Within r²SCAN+rVV10, a slab model of the tetragonal Hf<sub>0.5</sub>Zr<sub>0.5</sub>O<sub>2</sub> (100) surface (P42/nmc, free-standing, 8 cation layers) (indexed on a 3.6 × 3.6 × 5.2 Å cell, Hf and Zr in alternate planes, with 1 × (O replaced by NH) on each face per 37 Å² cell) (remark: not checked against measurements; it may have no barrier to the lower form; only metastable) is found to have a mean QTAIM charge of the cations in cation plane 1 from the surface (top and bottom averaged) of 2.56 e, a mean QTAIM charge of the cations in cation plane 2 from the surface (top and bottom averaged) of 2.61 e, a mean QTAIM charge of the cations in cation plane 3 from the surface (top and bottom averaged) of 2.67 e and a mean QTAIM charge of the cations in cation plane 4 from the surface (top and bottom averaged) of 2.68 e.
Within r²SCAN+rVV10, an unsupported w-GaN(0001) film (P6_3mc, 6 cation layers) (2×2 cell, with 2 × (NH2⁻ added on the positive face and H⁺ added on the negative face) per 35 Å² cell) (remark: not checked against measurements) is found to have a mean cation q<sub>Bader</sub> (cation layer 1 from the +P face) of 1.59 e, a mean cation q<sub>Bader</sub> (cation layer 2 from the +P face) of 1.61 e, a mean cation q<sub>Bader</sub> (cation layer 3 from the +P face) of 1.63 e, a mean cation q<sub>Bader</sub> (cation layer 4 from the +P face) of 1.63 e, a mean cation q<sub>Bader</sub> (cation layer 5 from the +P face) of 1.63 e and a mean cation q<sub>Bader</sub> (cation layer 6 from the +P face) of 1.64 e.